Calculated properties

## GaAl2P2As [I-4m2]
M08-HX results
calculated band gap: 4.14 eV

## tetragonal ordered CuIn$_{0.5}$Ga$_{0.5}$Se$_2$ [I-4, #82]
GW (G0W0 from PBEsol) results
calculated band gap: 1.89 eV

## tetragonal ordered AlSb$_{0.5}$As$_{0.5}$ [P-4m2, #115], 2:2 superlattice
PBE0 results
calculated band gap: 2.47 eV

## tetragonal HfV$_2$CN$_2$ [I4mm, #107]
r2SCAN+D3(BJ)+SOC results
calculated band gap: 0.00 eV

## orthorhombic HfTi$_2$Mo [Immm, #71]
LDA results
calculated band gap: 0.00 eV

## rhombohedral AgCN (silver cyanide) [R3m, #160]
revM06 results
calculated band gap: 6.45 eV

## rhombohedral potassium niobate [R3m, #160], under biaxial strain of +2% in the (0001) plane
TASK results
calculated band gap: 3.35 eV

## SbSeO [I4/mmm], on the lattice of SbSO
HSE06 results
calculated band gap: 0.00 eV